Simulation summary

[r2SCAN] Pb2NiWO6 (Fm-3m), -2% [001] uniaxial strain: average volume per atom = 12.5 A^3/atom
[PBEsol] In2AlGaO6 (Cm), -4.5% isotropic strain within the (100) plane: average volume per atom = 11.5 A^3/atom
[optB88-vdW] ZnSn (I-4m2): average volume per atom = 23.4 A^3/atom
[PBE] In2AlPAs2 (Cm), at 4 GPa: average volume per atom = 24.8 A^3/atom
[PET-OMat-S (machine-learned potential)] Sc3InN4 (R-3m), at 20 GPa: average volume per atom = 10.9 A^3/atom
[PBE] Zr2CO (R-3m): average volume per atom = 12.7 A^3/atom
[LDA] AlB2P3 (P-6m2): average volume per atom = 15.3 A^3/atom
[PBEsol] In3PAs2 (I-4m2): average volume per atom = 27.3 A^3/atom
[SevenNet-l3i5 (machine-learned potential)] CdZnTe2 (R-3m): average volume per atom = 26.4 A^3/atom
[PET-MAD-S 1.6 (machine-learned potential)] GeTi2C2Sn (P3m1): average volume per atom = 16.7 A^3/atom
[PBE] CoIrNi2Si4 (Pm): average volume per atom = 12.8 A^3/atom
[PBE] Fe3Co2Mn (Cmmm): average volume per atom = 11.5 A^3/atom
[PBE] In3GaN4 (Cm), +2.4% isotropic strain within the (001) plane: average volume per atom = 15.3 A^3/atom
[PET-MAD-S 1.6 (machine-learned potential)] Na5LiF6 (C2/m), -0.5% [100] uniaxial strain: average volume per atom = 11.5 A^3/atom
[PBE] MnFeNi (Fmm2): average volume per atom = 11.1 A^3/atom
[PBEsol] CaCo2SnO6 (R32), at 3 GPa: average volume per atom = 9.7 A^3/atom